First-principles data

crystal & case & method & remark & mean length of the bonds involved in the stretch [Å] \\
\hline
α-cristobalite SiO$_{2}$(101) surface with 4.9 single silanol groups per nm² & band of the C-C stretch of CH bonded to two C and Hf (the higher in wavenumber of 2 such; 4 modes per cell) at the reacting site after the step O-H* + HfCp2Me2 → O-Hf(C5H5)2Me* + CH4, A$_{cell}$ = 1.6 nm² & DFT-PBEsol & the product may have lower forms & 1.418 \\